Calculated properties

crystal  symmetry  system  method  remark  result
Mo2RuNi  I4/mmm  (100) surface, 3.8 Å film  HSE06  doubtful: it includes the strain energy of another functional's geometry  surface formation energy 2.9 J m⁻²
CdHg2Zn2Se5  R3m  (11-20) slab, film thickness 8.4 Å  HSE06  -  calculated minimum direct energy gap 1.891 eV
Ag7Al3  P-1  (100) slab, film thickness 7.8 Å  N12  -  workfunction 4.0 eV
tetragonal Pb3O4  -  Se dopant on an O site (site 2 of 2), 1/16 substitution  mBEEF  doubtful: it includes the strain energy of another functional's geometry  ΔE_sub 2.4 eV
hexagonal diamond Si  P63/mmc  Cu substituting for Si, 1 in 72  r2SCAN  -  a-axis lattice constant 3.824 Å; unit-cell parameter c 6.351 Å; ⟨d⟩ from the doped site to its 4 NNs 2.299 Å; ΔV/V (per-atom volumes) -0.326 %
Cd5ZnO6  C2/m  (010) slab, film thickness 4.9 Å  HISS  -  VBM depth below vacuum 5.3 eV
MoGaO4  I4_1md  neutral Ga-on-Mo antisite, calculated in a cell of 36 atoms  r2SCAN  -  cell spin magnetic moment 2.999 μB; largest on-site spin moment 0.603 μB
AlB2-type GdB2  -  -  LDA  -  calculated band gap 0.0 eV
LaRhSn3  I4mm  neutral interstitial B atom, 25 atoms per supercell, pure elements as reference  LDA  doubtful: it includes the strain energy of another functional's geometry  formation enthalpy 1.8 eV
Mg3Y3RhPd2  P-62m  (10-10) slab, film thickness 19.0 Å  HSE06  doubtful: it includes the strain energy of another functional's geometry  surface formation energy 1.1 J m⁻²
HfTi2SiC4  P3m1  -  r2SCAN  -  a-axis lattice constant 3.368 Å; unit-cell parameter c 10.61 Å
Al4PAsSb2  R3m  neutral Al vacancy (next to 1 P and 3 Sb), 32-atom cell, from the pure elements  r²SCAN+rVV10  doubtful  formation enthalpy 2.6 eV
MgCdSTe  R3m  (11-20) slab, film thickness 8.6 Å  HSE06  -  calculated minimum direct energy gap 2.526 eV
MgLaPd2Ga  I-4m2  Pb dopant on a Ga site, 1/5 substitution  SG4  -  ΔE_sub 0.6 eV
Li2MgTiO4  I-4m2  (100) slab, film thickness 8.1 Å  WC  -  VBM depth below vacuum 5.7 eV
HfRuSi  Pnma  (100) slab, film thickness 15.9 Å  BLYP  -  workfunction 4.1 eV